First-principles data

* low-density a-InGaZnO4 (ρ = 5.24 g/cm³), O atom (bonded to 1 In, 1 Ga and 1 Zn at 1.81 to 2.13 Å), melt-quench model no. 2, without defects: LAK on r2SCAN geometries (remark: such values missed their lab check; a learned potential made the glass) ¹⁷O quadrupolar coupling constant C_Q 5.60 MHz